DFT results

compound	space group	theory	shear modulus [GPa]	Young's modulus [GPa]	measured
Nb₈V	I4/mmm	r2SCAN	31	88	-
Tm₁₉S₂₄	C2/m	r2SCAN	47	116	-
CeCo4B4-type YRh₄B₄	-	r2SCAN	103	270	-
Cs₂BaPbF₆	P2₁/c	r²SCAN+rVV10	10.9	30.1	-
W₂O₅	Pba2	r²SCAN+U	89	231	-
HgZnGeTe₄	I-4	r²SCAN+rVV10	16	40	-
CuNb₂O₆	I222	r2SCAN	81	209	-
TiNb₄BeZn₂	I4/mcm	PBEsol	60	161	-
Cs₃Bi₇	P2₁2₁2₁	r²SCAN+rVV10	5	14	-
ScAlO3	Pnma	r2SCAN	86	220	ScAlO3 (perovskite, Pnma): shear modulus = 140 GPa (isotropic aggregate value)
SrMg(TeO3)2	P21/c	r2SCAN	36	88	-
Cu₇MgGe₈O₂₄	P2/m	PBEsol	24	60	-
CuZn₃C₂	P3m1	r2SCAN	39	100	-
InN	Pbam	r2SCAN	52	138	-
InO(NO3)	P-1	r²SCAN+rVV10	18	46	-
Na₂InAlSn₄	P2₁	r²SCAN+rVV10	23	58	-